orthorhombic Sn6CoMn2Lu3 (Cmmm, No. 65) by PBE → volume 21.1 Å³ per atom
trigonal CuCo (P3m1, No. 156) by PBE → lattice constant a 2.510 Å, lattice constant c 16.86 Å, density 8.840 g/cm³, mean distance to the nearest neighbour 2.490 Å, shortest distance from Cu to its first shell of neighbours 2.510 Å, longest distance from Cu to its first shell of neighbours 2.591 Å
PdNiGeSi (Pm) by MACE-MPA-0 (machine-learned potential) → bulk modulus 132 GPa
Hf3S5Se, 2D sheet, ε_biax = -0.75% in plane by PBEsol → electron affinity 5.18 eV
orthorhombic SnZnCdO4 (Pmma, No. 51), (001) plane strained biaxially by -0.8% by PBE → electron effective mass 0.15 electron masses
tetragonal WCaBa2O6 (I4/m, No. 87) by PBE → bulk modulus 111 GPa
HfZrO4 (Cmmm), +1% uniaxial strain along [001] by PBE → lattice constant a 6.873 Å, lattice constant b 6.889 Å, lattice constant c 3.277 Å, density 7.142 g/cm³, mean distance to the nearest neighbour 2.102 Å, shortest distance from Zr to its first shell of neighbours 2.118 Å
trigonal BePbS2 (P3m1, No. 156) by rev-vdW-DF2 → formation energy -0.66 eV per atom
Pb5C4Ge (Imm2) by TPSS → density of states within about 0.2 eV of the Fermi level 0.114 states/eV per atom
orthorhombic CoPdAg2F7 (Imma, No. 74) by PBE+U → lattice constant a 8.063 Å, lattice constant b 10.32 Å, lattice constant c 7.632 Å
tetragonal SnCs2GeCl6 (P4/mmm, No. 123) by MACE-MPA-0 (machine-learned potential) → volume 33.2 Å³ per atom
rhombohedral FeSc2NaO6 (R-3, No. 148), at the lattice parameters of NaLa2FeO6 by r2SCAN → largest spin moment on one atom 2.591 μB
monoclinic HfGe2Si3N8 (Pm, No. 6) by MACE-MPA-0 (machine-learned potential) (remark: doubtful: the cell is unstable against strain in DFT) → bulk modulus 171 GPa
Li2GeMoO6 (R-3), +4.5% shear strain between [11-20] and [1-100] by WC → energy relative to the unstrained cell 7.203 meV/atom, shear stress 5.335 GPa
cubic ScTlRb2Cl6 (Fm-3m, No. 225) by PBEsol → calculated smallest direct gap 3.182 eV
MnCoFe4O8 (F-43m) by PBE+U → lattice constant a 8.571 Å
Li16Nb2N8O (R-3), +1.6% biaxial strain in the (0001) plane, other dimensions held by PBE → mean distance to the nearest neighbour 2.030 Å, shortest distance from O to its first shell of neighbours 1.951 Å, longest distance from O to its first shell of neighbours 2.075 Å
NiO2, 2D sheet, ε_biax = -1.5% in plane by PBEsol (remark: without LO-TO splitting) → highest zone-center phonon 675 cm⁻¹
monoclinic AlGa2BN4 (Pm, No. 6), (001) plane strained biaxially by -3% by HSE06@PBE → calculated smallest direct gap 3.344 eV
trigonal VMoS3Se (P3m1, No. 156), biaxially strained by -3.6% in the (0001) plane, cell otherwise fixed by WC → density of states within about 0.2 eV of the Fermi level 0.504 states/eV per atom, largest spin moment on one atom 0.001 μB
tetragonal ordered Cd0.8Hg0.2Se (I-4m2, No. 119), (100) plane strained biaxially by +1% by CHGNet 0.3.0 (machine-learned potential) → volume 30.2 Å³ per atom
ZrTi2N3 (Immm) by optB88-vdW → density of states within about 0.2 eV of the Fermi level 0.428 states/eV per atom
hexagonal MoSSe (P6_3mc, No. 186) by LDA → calculated smallest direct gap 1.643 eV
rhombohedral Nb2Si3C5 (R3m, No. 160) by PBEsol → lattice constant a 3.172 Å, lattice constant c 40.61 Å, density 4.649 g/cm³, mean distance to the nearest neighbour 1.938 Å, shortest distance from C to its first shell of neighbours 1.892 Å, longest distance from C to its first shell of neighbours 2.155 Å
WSe2, sheet, on the lattice of WS2 by HSE06 → calculated smallest direct gap 2.683 eV
InGaSe2 (P-3m1) by PET-OMAD-S+D3(BJ) (machine-learned potential) (remark: without LO-TO splitting) → highest zone-center phonon 270 cm⁻¹
trigonal SbBP2 (P3m1, No. 156) by PBE+D2 → density of states within about 0.4 eV of the Fermi level 0.220 states/eV per atom
trigonal Al3NP2 (P3m1, No. 156) by PET-OMat-S (machine-learned potential) → elastic constant C44 43.00 GPa, Poisson's ratio (Hill average) 0.294, Vickers hardness (empirical estimate) 6.853 GPa, longitudinal speed of sound in a polycrystal 7.849 km/s, transverse speed of sound in a polycrystal 4.238 km/s, elastic Debye temperature 545.7 K
orthorhombic PbRbI2Br (Pmmm, No. 47), at p = 6 GPa by revTPSS → volume 35.5 Å³ per atom
hexagonal AlB2Sb3 (P-6m2, No. 187) by LAK → density of states within about 0.4 eV of the Fermi level 0.310 states/eV per atom
cubic TiNiSb (F-43m, No. 216) by PBEsol → density of states within about 0.2 eV of the Fermi level 1.204 states/eV per atom, mean Fermi velocity 2.330 10⁵ m/s
one-dimensional long-period superstructure Cu3Pd (P4/mmm, No. 123), +1.8% shear deformation between [001] and [100] by PBEsol → density of states within about 0.4 eV of the Fermi level 0.300 states/eV per atom, energy relative to the unstrained cell 1.175 meV/atom, shear stress 1.731 GPa